Computed values

crystal  symmetry  case  method  remark  result
chromium–bismuth neutral-atom pair in isolation  -  lowest-energy electronic solution found, classical scattering integral over the repulsive part of the pair potential, energy as E_CM  scalar-relativistic ωB97M-V  not checked against measurements  momentum-transfer cross section (at 100 eV) 5.02 Å²; momentum-transfer cross section (at 300 eV) 3.10 Å²; momentum-transfer cross section (at 1000 eV) 1.67 Å²; momentum-transfer cross section (at 3000 eV) 0.903 Å²
β-Ga₂O₃  -  C-for-O substitution paired with a vacancy on the O sublattice, charge 0, on the Ga site with 4 O at 1.84 to 1.87 Å, the O site with 3 Ga at 1.84 to 1.94 Å and the O site with 4 Ga at 1.87 to 2.07 Å, atom: Ga with 1 C at 1.92 Å and 4 O at 1.93 to 2.15 Å, 1.9 Å from the defect  r2SCAN ΔSCF  such values missed their lab check, which had only other elements  core-level Ga 2p binding-energy shift (relative to the same site in the perfect crystal) -0.56 eV; core-level Ga 2p binding-energy shift (relative to the mean over Ga's sites in the perfect crystal) -0.60 eV; initial-state part of the Ga 2p shift (relative to the same site in the perfect crystal) -0.22 eV; final-state (screening) part of the Ga 2p shift (relative to the same site in the perfect crystal) -0.34 eV
Al2O3 on Ga-terminated GaAs(001)  -  O atom (bonded to 1 Al at 1.70 Å and 1 Ga at 1.79 Å with an angle of 121°; 0.4 Å into the GaAs from the interface) in a stack  HSE06 ΔSCF  atoms' shifts narrowly missed their lab check; one small model of the interface; includes this model's interface dipole  core-level O 1s binding-energy shift (relative to the mean line inside the amorphous Al2O3) -2.54 eV
ZrB₂  #191  Mo diffusing by the vacancy mechanism, Zr-site substitutional–vacancy pair, vacancy also on the Zr site  r²SCAN  -  Bader charge of Mo (at the transition state) 0.82 e; magnetic moment of Mo (at the transition state) 1.32 μB; relaxation volume (at the transition state) 0.1 Å³; shortest Mo-B distance (at the transition state) 2.18 Å; shortest Mo-Zr distance (at the transition state) 2.76 Å
Ti-substituted Pca2₁ ZrO₂, 6.25% of cation sites  -  (001) film, -1% biaxial strain, Zr₃₀Ti₂O₆₄ SQS cell, homogeneous polarization switching via the tetragonal phase  r²SCAN  not checked against measurements  switching barrier 42.2 meV per formula unit; energy of the reversed state relative to the start, with the dopants left in place 2.7 meV per formula unit; spontaneous polarization (half the charge switched along c) 54.6 μC/cm²
CaSi  #63  vacancy on the Ca sublattice  RPBE + transition-state theory with r2SCAN vibrations  the same calculation in r2SCAN missed its lab check on diffusion in compounds  log10 of the defect's own diffusion coefficient in cm²/s at 300 °C (along b) -11.4
amorphous In-Zn-O with In:Zn = 1:1  -  Zn atom (bonded to 4 O at 1.89 to 2.08 Å) (the lower in coupling of 2 such), pristine, quenched model 2  LAK on r2SCAN geometries  such values missed their lab check; a learned potential made the glass  quadrupole coupling C_Q of ⁶⁷Zn -24.6 MHz
hydroxylated α-cristobalite SiO₂(101) (single silanols, 4.9 OH/nm²)  -  band of the O-C stretch of CH3 bonded to O (the 2nd highest in wavenumber of 3 such; one mode per cell) at the reacting site after the step O-H* + Hf(OMe)4 → O-Hf(OMe)3* + MeOH, lateral cell size 1.6 nm²  rev-vdW-DF2  the product may have lower forms  mean length of the stretching bonds 1.422 Å
Hf(N(CH3)2)4(NH) adsorbed on Hf/N-terminated HfN(100)  -  -  rev-vdW-DF2  the program warned about an electronic state  shortest bond from adsorbate Hf to surface N 2.33 Å; shortest bond from adsorbate Hf to surface Hf 3.27 Å; shortest bond from adsorbate N to surface Hf 2.09 Å; longest Hf-N bond length within the adsorbate 2.55 Å; longest C-N bond length within the adsorbate 1.47 Å
amorphous SiO₂ with a monoclinic HfO₂(001) overlayer  -  O atom (bonded to 1 Si at 1.61 Å and 1 Hf at 1.98 Å with an angle of 124°; 3.6 Å from the defect's centre; 0.1 Å into the amorphous SiO2 from the interface) at an O vacancy (charge -2; 1.8 Å into the monoclinic HfO2 from the interface) in a stack  HSE  one small model of the interface  intrinsic-atomic-orbital (IAO) charge of O (ground state) -0.87 e
S substituting for Al at the (101)[010] symmetric tilt grain boundary in θ-CuAl₂  -  with 1.08 solute atoms per square nanometre  RPBE  not checked against measurements; a lower structure of the clean boundary exists  segregation energy from the same sort of site in bulk CuAl2 (negative if bound) (most stable site) -0.50 eV
clean silicon (111) surface with a 2×2 array of adatoms  -  reaction SnH4(g) → SnH3* + H* (dissociative adsorption; SnH3 goes to the Si adatom and H to the Si rest atom) at an adatom and the nearest rest atom (bare Si and bare Si), 1.54 nm² slab cell  RPBE//r2SCAN+rVV10  not checked against measurements  adsorption energy before reaction (negative if bound) 0.10 eV; reaction energy (from the separated reactants to the product, at the best site found) -1.62 eV
Ge(100)-2×1 with the dangling bond of every dimer atom saturated by one H  -  etch step (*Ge)2(*GeH)GeF + HF(g) + NH3(g) → (*Ge)2GeF2 + *GeH2 + NH3(g) (HF breaking the Ge-Ge dimer bond, with NH3 as the proton's relay), periodic slab with a lateral area of 1.28 nm²  HSE06-D3(BJ)//r2SCAN+rVV10 with a ωB97M-V cluster correction  not checked against measurements  co-adsorption energy of both molecules before reaction (negative if bound) -0.97 eV; reaction energy (from the separated reactants to the separated products) -0.65 eV; reaction energy (from the separated reactants to the adsorbed products, before desorption) -0.91 eV; desorption energy of the gaseous product 0.26 eV
the reaction HCOOH* + F* → HCOO* + HF* on Mo(321)  -  -  RPBE//rev-vdW-DF2  -  activation barrier from the separately adsorbed reactants 1.07 eV
bare m-HfO₂(001) surface  -  etch step *HfBr2 + HBr(g) → *HfBr2-Br + H (on 1 O) (HBr splitting its H-Br bond; once the site has reacted with 2 HBr), lateral cell area of 1.06 nm²  r2SCAN+rVV10  not checked against measurements; the surface is metastable, as it has a lower form  activation barrier (from the adsorbed state) 0.02 eV; transition-state energy (relative to the separated reactants) -0.31 eV; overall barrier (largest rise from any state to a later one) 0.02 eV
the gas-phase dissociative ionization e⁻ + SiH2FBr → SiHFBr⁺ + H + 2 e⁻  -  -  PBE0-D3(BJ)//ωB97X-D3(BJ)  not checked against measurements  thermochemical threshold energy at 0 K 11.75 eV
bare Pnma-NiSi(010) (shortest cell edge along b)  -  surface Si atom (bonded to 4 Ni and Si, and to Si of the adsorbate; 0.1 Å above the adsorbate-free surface's top heavy atom) beside reacted SiH3Cl (split into SiH3 (on Ni and Si) and Cl (on Si)), adsorbed at an areal density of 0.89/nm²  r2SCAN ΔSCF on r2SCAN+rVV10 geometries  its lab check passed, but had no case like this; the thin slab distorts; the surface is metastable, as it has a lower form; other products may be lower  core-level Si 2p3/2 binding energy (from the Fermi level, calibrated to one measured line) 99.21 eV; core-level Si 2p3/2 binding-energy shift (relative to the substrate's own line) -0.36 eV; initial-state part of the Si 2p3/2 shift (relative to the substrate's own line) -0.29 eV; final-state (screening) part of the Si 2p3/2 shift (relative to the substrate's own line) -0.07 eV
gaseous RuF3Cl  -  name: chlorotrifluororuthenium  ωB97M-V//ωB97X-D3(BJ)  not checked against measurements; a ground state's spin is unsure  adiabatic ionization energy 10.82 eV; vertical electron affinity 4.19 eV; adiabatic electron affinity 4.67 eV
3C-SiC  F-43m  interstitial Ni  DD-RSH-CAM  a lower state may be missing; less sure for a partly filled d or f shell; this method missed its lab check  transition level above valence band (+2/+1) 0.54 eV; transition level below conduction band (+2/+1) 1.90 eV; transition level above valence band (+1/0) 1.68 eV; transition level below conduction band (+1/0) 0.77 eV
the gas-phase dissociative ionization e⁻ + SiH2Me → SiHMe + H⁺ + 2 e⁻  -  -  B2GP-PLYP-D3(BJ)//ωB97X-D3(BJ)  not checked against measurements  thermochemical threshold energy at 0 K 16.47 eV
(0001) surface of LaF₃  -  ligand transfer F* + Si(CH3)4 → CH3* + SiF(CH3)3, which hands CH3 to a top La atom (originally bonded to 9 F), lateral cell area of 1.33 nm²  RPBE//r2SCAN+rVV10  r2SCAN+rVV10 missed its lab check on barriers; includes a rearrangement after desorption  overall barrier (largest rise from any state to a later one, desorption included) 2.98 eV
bare (100) face of TiN  -  reaction Mo(NtBu)2(NMe2)2 → Mo(NtBu)2(NMe2)* + NMe2* (Mo(NtBu)2(NMe2)2 = bis(tert-butylimido)bis(dimethylamido)molybdenum) at a full inhibitor layer of butylphosphonic acid (bound by BuPO3H2 → PC4H10O3* + ½ H2; 5.6 per nm²), 1.78 nm² supercell, gas pressure 10 Pa  transition-state theory on optB88-vdW//r2SCAN+rVV10  not checked against measurements; a surface atom is drawn up, over an unknown barrier; from a constrained structure, not a true saddle; its electronic state is in doubt; the final products' energy is unknown; the inhibitors move aside, over an unknown barrier; with estimated vibrations  log10 of the net rate per site in s⁻¹, ignoring competing reactions (150 °C) -109.4; log10 of the net rate per site in s⁻¹, ignoring competing reactions (250 °C) -89.9; log10 of the net rate per site in s⁻¹, ignoring competing reactions (350 °C) -76.6
Si2ON2  Cmc21  Ir on Si's site  r2SCAN with HSE06 band edges  such peaks were too low in GaN  emission peak if radiative (hole capture at charge -1) 2.54 eV
amorphous In-Ga-Zn oxide (In:Ga:Zn = 1:1:2)  -  Ga atom (bonded to 4 O; 2.43 Å from the defect) at an O vacancy holding two H (charge +2; as one H on metal and a hydroxyl; the missing O was bonded to 1 In, 1 Ga and 2 Zn; nearest metals In at 2.0 Å, Zn at 2.2 Å, Zn at 2.4 Å, Ga at 2.6 Å and Zn at 3.5 Å)  LAK on r2SCAN geometries  such values missed their lab check; a learned potential made the glass; includes a lasting rearrangement of the glass  quadrupole coupling C_Q of ⁷¹Ga -19.4 MHz
SiCl₄(ads) on Si-terminated TiSi₂(111), C54 phase  -  -  rev-vdW-DF2  -  zero-point energy change on adsorption 0.02 eV; net Bader charge on the adsorbate -0.05 e; work function change on adsorption (one adsorbate per 1.36 nm²) -0.07 eV; highest harmonic wavenumber of the adsorbate 593 cm-1
gas-phase electron-impact dissociative ionization e + SiCl₃I → SiCl₂I⁺ + Cl + 2e  -  -  PBE0-D3(BJ)//ωB97X-D3(BJ)  not checked against measurements  thermochemical threshold energy at 0 K 12.11 eV
an interstitial O2 molecule in amorphous In-Ga-Zn oxide (In:Ga:Zn = 1:3:2)  -  at a site beside a void where it rests at charge 0 as a triplet O2 molecule, with O bonded to no metal, and O bonded to no metal  r²SCAN  a learned potential made the glass; not checked against measurements, and a related check on crystals missed; one site in one model  effective correlation energy U 0.01 eV
N₂ on unpassivated, bare Ru(0001)  -  associative (non-dissociative) adsorption at 0.99 nm⁻²  r2SCAN+rVV10 in VASP  this method missed its lab check  adsorption energy (negative if bound) -0.84 eV
gaseous Bi(SiMe3)3  -  -  PBE0-D3(BJ)  -  Bi-Si distance (centre to ligand) 2.651 Å; intrinsic atomic orbital charge on the central Bi -0.18 e; Bader charge on the central Bi -0.29 e
tricarbonyl(1,3-cyclohexadiene)ruthenium adsorbed on hydroxylated anatase TiO2(001), with 4.7 terminal OH per nm²  -  coverage 0.78 per nm², intact  ωB97M-V//r2SCAN+rVV10  not checked against measurements; the real surface's reconstruction is left out  adsorption energy (negative if bound) -0.82 eV
the gas-phase dissociative electron attachment e⁻ + AlH3(NMe3) → AlH2(NMe3)⁻ + H  -  -  r2SCAN-D4//ωB97X-D3(BJ)  not checked against measurements  thermochemical threshold energy at 0 K 3.45 eV
wurtzite BeO  #186  Si-for-Be substitution, direction-averaged, defect charge +2, carrier-phonon scattering not included  PBEsol (partly with r2SCAN force constants) + T-matrix and Boltzmann transport  the same calculation in r2SCAN missed its lab check on dopants that give free carriers; the defect's scattering is probably a little low; the force constants are rough  threshold defect concentration (lowering the lattice thermal conductivity at 300 K by 10%) 1e+19 cm⁻³; threshold defect concentration (lowering the lattice thermal conductivity at 300 K by 50%) 1.3e+20 cm⁻³